Computed values

Calculations on barite-type barium selenate (100) (9.2-Å-thick slab) with PBE yield an ionization potential of 5.76 eV.

Calculations on a slab cut parallel to the (111) plane of cobalt disilicide (roughly 12 Å in thickness, outermost Si sites occupied by Cu) with PBEsol yield a work function of 4.54 eV.

With MS2, we obtain for zinc-blende gallium monoarsenide (110) [F-43m] (12.2-Å-thick slab) an electron affinity of 4.02 eV. Experimentally, it has an electron affinity of 4.07 eV (single crystal, (110) face, photoelectric threshold minus gap).

With PBEsol, we obtain for Nb incorporated on the Sn sublattice (Nb_Sn) in kesterite-type copper zinc tin sulphide (1 in every 4 substituted) (remark: doubtful: it includes the strain energy of another functional's geometry) a substitution energy of -0.60 eV.

With PBE, we obtain for the (100) surface of Cs2PdI6 [I4/mmm] (13.8 Å film) an ionization potential of 5.89 eV.

With PBEsol, we obtain for trigonal CoAgAl [P3m1] a density of states within about 0.2 eV of the Fermi level of 0.797 states/eV per atom, a mean Fermi velocity of 2.954 10⁵ m/s, a spin polarisation near the Fermi level of -50.60 % and a largest spin moment on one atom of 1.145 μB.

Calculations on a neutral S vacancy (site 1 of 2) in Ga8Te3Se3S2 [Pm] (32-atom cell) with HSE06@PBE yield a calculated widest gap near the Fermi level of 1.052 eV and a calculated gap between filled and empty levels of 1.052 eV.

Calculations on monoclinic Ir₃Rh (010) [C2/m] (5.4-Å-thick slab) with LDA yield a density of states within about 0.2 eV of the Fermi level of 1.849 states/eV per atom.

Calculations on a sheet of H4FeMnO4 [P2/m] (2 layers) with r2SCAN+rVV10 (remark: not the ground state) yield an electron affinity of 1.20 eV.

With PBEsol, we obtain for rhombohedral Co₂Ni₂Cu (10-11) [R-3m] (6.4-Å-thick slab) a density of states within about 0.2 eV of the Fermi level of 1.281 states/eV per atom, a spin polarisation near the Fermi level of -74.78 % and a largest spin moment on one atom of 1.819 μB.

Calculations on monoclinic PbSiGe₂ (010) [Cm] (8.4-Å-thick slab) with PBE yield a work function of 4.56 eV.

Calculations on a neutral O vacancy (V_O) (site 2 of 4) in monoclinic NbTi₃O₈ [P2/m] (relative to the pure elements, supercell of 24 atoms) with MACE-MPA-0 (machine-learned potential) yield a formation energy of 5.06 eV.

Calculations on 2H-germanium (0001) (H-terminated 13.2 Å slab) with WC yield an electron affinity of 4.04 eV.

With PBEsol, we obtain for orthorhombic NaKCl₂ [Cmcm] an electron effective mass of 0.44 m_e.

Calculations on a neutral N vacancy (V_N) (site 3 of 4) in monoclinic GeSi₂N₄ [P2₁/m] (supercell of 28 atoms) with RPBE (remark: doubtful) yield a net spin moment of the cell of 0.500 μB and a largest spin moment on one atom of 0.110 μB.

Calculations on cubic Sr₄SeS₃ [Pm-3m] with PBE yield a mean electronic relative permittivity of 4.784, a long-wavelength refractive index (mean over directions) of 2.187 and a birefringence (extraordinary less ordinary index) of 0.000.